We ran DFT (PBEsol) on tetragonal Zr₂PdSb₃ [P4̄m2, no. 115] (biaxial ε∥ = +3%, (001) plane) (remark: without LO-TO splitting) and found that its maximum zone-center phonon frequency (no LO-TO splitting) is 191 cm⁻¹.
We ran DFT (PBEsol) on tetragonal Tl₃BiSe₄ [I4/mmm, no. 139] (remark: without LO-TO splitting) and found that its maximum zone-center phonon frequency (no LO-TO splitting) is 125 cm⁻¹.
We ran optB88-vdW on Y3RuZn2 [P4/mmm] (remark: without LO-TO splitting) and found that its maximum zone-center phonon frequency (no LO-TO splitting) is 192 cm⁻¹.
We ran MACE-MPA-0 (machine-learned potential) on hexagonal Mo₂Co₃Cu [P6̄m2, no. 187] (remark: without LO-TO splitting) and found that its maximum zone-center phonon frequency (no LO-TO splitting) is 220 cm⁻¹.